Computed values

MnCeRbTe₃ (Cmcm) | r2SCAN+rVV10 | energy above hull: 5 meV/atom | cohesive energy: 4.00 eV/atom | density: 5.06 g/cm³ | formation energy with spin-orbit coupling: -1.297 eV/atom